DFT results

Compound, Symmetry, System, Functional, Result
(100) PtRu surface, Pmn2_1, thickness t = 8.2 Å, r2SCAN, density of states N(E) averaged over approximately E_F ± 0.2 eV 1.365 states/eV per atom
CuNi2, P-3m1, -, PBE, density of states N(E) averaged over approximately E_F ± 0.2 eV 1.380 states/eV per atom; average v_F 2.415 10⁵ m/s; spin polarization ratio near the Fermi energy -69.73 %; largest on-site spin moment 0.456 μ_B
(100) AgAl surface, P2/m, thickness t = 3.7 Å, PBEsol+D3(BJ), density of states N(E) averaged over approximately E_F ± 0.2 eV 0.306 states/eV per atom
(100) Si4TaW surface, C2/m, thickness t = 12.0 Å, PBE, density of states N(E) averaged over approximately E_F ± 0.2 eV 0.504 states/eV per atom
CGe2Si2Sn, Imm2, -, PBE, density of states N(E) averaged over approximately E_F ± 0.2 eV 0.018 states/eV per atom
SeSiZn3, P3m1, "two-dimensional crystal, layer number N = 1", rev-vdW-DF2, density of states N(E) averaged over approximately E_F ± 0.2 eV 0.280 states/eV per atom
Al2Cu, -, "(100) film, about 9 Å thick", PW91, density of states N(E) averaged over approximately E_F ± 0.2 eV 0.377 states/eV per atom
(0001) hcp copper surface, P6_3/mmc, thickness t = 14.9 Å, PBE+D3(BJ), density of states N(E) averaged over approximately E_F ± 0.2 eV 0.338 states/eV per atom